First-principles data

With DD-PBE0 on HSE06 geometries, we obtain for the point defect Mn_Si in 4H-SiC (4H polytype, charge -2, spin 5/2, on the hexagonal site of Si, about C3v symmetry, nucleus: C with 3 Si at 1.81 to 1.82 Å and 1 Mn at 2.07 Å, 2.07 Å from the atom with the most spin) a carbon-13 contact hyperfine coupling of -4.56 MHz, a dipolar ¹³C hyperfine coupling constant T (A∥ = a_iso + 2T) of 0.99 MHz and a N↑ − N↓ in the atom's Voronoi cell of 0.045 electrons.